When Zr8C7 in Fm-3m, no. 225 is calculated with r2SCAN, the crystal density is 6.47 g/cm^3, the ΔE vs. competing phases is 26 meV atom⁻¹, the cohesive energy Ec is 7.54 eV per atom and the electronic density of states at the Fermi level N(EF) is 0.10 per eV per atom. When Hf3Ni4Ge2As2 in Immm, no. 71 (spin polarisation off) is calculated with r2SCAN+rVV10, the crystal density is 11.06 g/cm^3, the cohesive energy Ec is 5.63 eV per atom and the electronic density of states at the Fermi level N(EF) is 0.257 per eV per atom. In the lab, CoO (Fm-3m) shows a density of 6.39 g/cm³ (293 K) and a cohesive energy of 937 kJ/mol, or 4.86 eV per atom (heats of formation). When cubic cobalt monoxide in Fm-3m, no. 225 is calculated with r2SCAN+rVV10, the crystal density is 6.64 g/cm^3 and the cohesive energy Ec is 5.03 eV per atom. We ran r2SCAN+rVV10 on Li2Pd2Al in R-3m, no. 166 and found that its crystal density is 6.15 g/cm^3, its ΔE vs. competing phases is 48 meV atom⁻¹, its cohesive energy Ec is 3.76 eV per atom and its electronic density of states at the Fermi level N(EF) is 0.33 per eV per atom.